r2SCAN+rVV10+SOC gives a substitutional vanadium impurity at the silicon site in ZrNi2Si2 (#139) (1 out of 10) a density of states within about 0.4 eV of the Fermi level of 0.615 states/eV per atom.